Calculated properties

Li2MgGeSe4 (I-42m) by r2SCAN+rVV10 -> shear modulus 16 GPa, Young's modulus E 42 GPa
MgHf4N2S4 (P2/m) by DFT (r2SCAN) -> formation energy from the elements -1.76 eV atom⁻¹